Calculated properties

gaseous BMe2(NMe2), name: (dimethylamino)dimethylborane / binary-encounter-Bethe (BEB) theory on G0W0 levels//ωB97X-D3(BJ) (remark: this method missed its lab check) / peak total electron-impact ionization cross section 17.0 Å²
gaseous TeMeCl, name: chloro(methyl)tellurium / binary-encounter-Bethe (BEB) theory on Hartree-Fock orbitals with an ωB97M-V threshold (remark: this method missed its lab check) / peak total electron-impact ionization cross section 11.3 Å²
gaseous NFBr2, name: dibromofluoroamine / binary-encounter-Bethe (BEB) theory on Hartree-Fock orbitals with an ωB97M-V threshold (remark: this method missed its lab check) / peak total electron-impact ionization cross section 9.78 Å²
gaseous SiHF2, name: difluorosilyl radical / binary-encounter-Bethe (BEB) theory on G0W0 levels//ωB97X-D3(BJ) (remark: this method missed its lab check) / peak total electron-impact ionization cross section 5.34 Å²
gaseous Zn(acac), name: (acetylacetonato)zinc / binary-encounter-Bethe (BEB) theory on Hartree-Fock orbitals with an ωB97M-V threshold (remark: this method missed its lab check) / peak total electron-impact ionization cross section 16.0 Å²
gaseous AlH2Cl, name: chlorodihydridoaluminium / binary-encounter-Bethe (BEB) theory on Hartree-Fock orbitals with an ωB97M-V threshold (remark: this method missed its lab check) / peak total electron-impact ionization cross section 6.98 Å²
gaseous Ir(iPr-amd)(C2H4), name: (N,N'-diisopropylacetamidinato)(ethylene)iridium / binary-encounter-Bethe (BEB) theory on Hartree-Fock orbitals with an ωB97M-V threshold (remark: not checked against measurements) / peak total electron-impact ionization cross section 37.1 Å² / electron energy at the peak of the ionization cross section 74 eV
gaseous SnCl3(NEtMe), name: trichloro(ethylmethylamido)tin / binary-encounter-Bethe (BEB) theory on G0W0 levels//ωB97X-D3(BJ) (remark: this method missed its lab check) / peak total electron-impact ionization cross section 24.5 Å²
gaseous GaI2, name: gallium diiodide / binary-encounter-Bethe (BEB) theory on G0W0 levels//ωB97X-D3(BJ) (remark: this method missed its lab check) / peak total electron-impact ionization cross section 14.5 Å²
gaseous MoO2Et, name: ethyldioxomolybdenum / binary-encounter-Bethe (BEB) theory on G0W0 levels//ωB97X-D3(BJ) (remark: not checked against measurements) / peak total electron-impact ionization cross section 14.0 Å² / electron energy at the peak of the ionization cross section 82 eV
gaseous Rh(CO), name: carbonylrhodium / binary-encounter-Bethe (BEB) theory on G0W0 levels//ωB97X-D3(BJ) (remark: not checked against measurements) / peak total electron-impact ionization cross section 10.4 Å² / electron energy at the peak of the ionization cross section 78 eV
gaseous GeCl3(OSiH3), name: trichloro(siloxy)germane / binary-encounter-Bethe (BEB) theory on Hartree-Fock orbitals with an ωB97M-V threshold (remark: this method missed its lab check) / peak total electron-impact ionization cross section 16.2 Å²
gaseous GaF3(SMe2), name: (dimethyl sulfide)trifluorogallium / binary-encounter-Bethe (BEB) theory on G0W0 levels//ωB97X-D3(BJ) (remark: this method missed its lab check) / peak total electron-impact ionization cross section 15.2 Å²
gaseous Sn(NEtMe)4, name: tetrakis(ethylmethylamido)tin / binary-encounter-Bethe (BEB) theory on Hartree-Fock orbitals with an ωB97M-V threshold (remark: this method missed its lab check) / peak total electron-impact ionization cross section 44.3 Å²
gaseous SiI(OMe)3, name: iodotrimethoxysilane / binary-encounter-Bethe (BEB) theory on G0W0 levels//ωB97X-D3(BJ) (remark: this method missed its lab check) / peak total electron-impact ionization cross section 21.9 Å²
gaseous SnFCl2, name: dichlorofluorotin / binary-encounter-Bethe (BEB) theory on G0W0 levels//ωB97X-D3(BJ) (remark: this method missed its lab check) / peak total electron-impact ionization cross section 11.2 Å²
gaseous GeMe3I, name: iodotrimethylgermane / binary-encounter-Bethe (BEB) theory on G0W0 levels//ωB97X-D3(BJ) (remark: this method missed its lab check) / peak total electron-impact ionization cross section 19.0 Å²
gaseous Se(NH2), name: amidoselenium / binary-encounter-Bethe (BEB) theory on G0W0 levels//ωB97X-D3(BJ) (remark: this method missed its lab check) / peak total electron-impact ionization cross section 7.48 Å²
gaseous ZnMe(OH), name: hydroxo(methyl)zinc / binary-encounter-Bethe (BEB) theory on Hartree-Fock orbitals with an ωB97M-V threshold (remark: this method missed its lab check) / peak total electron-impact ionization cross section 7.49 Å²
gaseous PtMe(cod), name: (1,5-cyclooctadiene)(methyl)platinum / binary-encounter-Bethe (BEB) theory on G0W0 levels//ωB97X-D3(BJ) (remark: not checked against measurements) / peak total electron-impact ionization cross section 33.9 Å² / electron energy at the peak of the ionization cross section 70 eV
gaseous TeO2(OH)2, name: dihydroxodioxotellurium / binary-encounter-Bethe (BEB) theory on Hartree-Fock orbitals with an ωB97M-V threshold (remark: this method missed its lab check) / peak total electron-impact ionization cross section 9.05 Å²
gaseous InMe2Cl, name: chlorodimethylindium / binary-encounter-Bethe (BEB) theory on Hartree-Fock orbitals with an ωB97M-V threshold (remark: this method missed its lab check) / peak total electron-impact ionization cross section 13.1 Å²
gaseous AlF2Br, name: bromodifluoroaluminium / binary-encounter-Bethe (BEB) theory on G0W0 levels//ωB97X-D3(BJ) (remark: this method missed its lab check) / peak total electron-impact ionization cross section 8.28 Å²
gaseous AlMe3(NH3), name: amminetrimethylaluminium / binary-encounter-Bethe (BEB) theory on G0W0 levels//ωB97X-D3(BJ) (remark: this method missed its lab check) / peak total electron-impact ionization cross section 17.1 Å²
gaseous CoCp(CO)(N2), name: carbonyl(cyclopentadienyl)(dinitrogen)cobalt / binary-encounter-Bethe (BEB) theory on G0W0 levels//ωB97X-D3(BJ) (remark: not checked against measurements; a ground state's spin is unsure) / peak total electron-impact ionization cross section 22.0 Å² / electron energy at the peak of the ionization cross section 87 eV
gaseous RhCp(N2), name: (cyclopentadienyl)(dinitrogen)rhodium / binary-encounter-Bethe (BEB) theory on G0W0 levels//ωB97X-D3(BJ) (remark: not checked against measurements; a ground state's spin is unsure) / peak total electron-impact ionization cross section 23.0 Å² / electron energy at the peak of the ionization cross section 74 eV
gaseous CH2I, name: iodomethyl radical / binary-encounter-Bethe (BEB) theory on G0W0 levels//ωB97X-D3(BJ) (remark: this method missed its lab check) / peak total electron-impact ionization cross section 8.40 Å²
gaseous SOBr2, name: thionyl bromide / binary-encounter-Bethe (BEB) theory on G0W0 levels//ωB97X-D3(BJ) (remark: this method missed its lab check) / peak total electron-impact ionization cross section 12.8 Å²
gaseous c-C4H3F5, name: 1,1,2,2,3-pentafluorocyclobutane / binary-encounter-Bethe (BEB) theory on G0W0 levels//ωB97X-D3(BJ) (remark: this method missed its lab check) / peak total electron-impact ionization cross section 13.1 Å²
gaseous Ru(acac)2(CO)2, name: bis(acetylacetonato)dicarbonylruthenium / binary-encounter-Bethe (BEB) theory on G0W0 levels//ωB97X-D3(BJ) (remark: not checked against measurements) / peak total electron-impact ionization cross section 44.6 Å² / electron energy at the peak of the ionization cross section 80 eV
gaseous CuMe2, name: dimethylcopper / binary-encounter-Bethe (BEB) theory on G0W0 levels//ωB97X-D3(BJ) (remark: not checked against measurements) / peak total electron-impact ionization cross section 10.0 Å² / electron energy at the peak of the ionization cross section 92 eV
gaseous MgI, name: magnesium monoiodide / binary-encounter-Bethe (BEB) theory on Hartree-Fock orbitals with an ωB97M-V threshold (remark: this method missed its lab check) / peak total electron-impact ionization cross section 9.50 Å²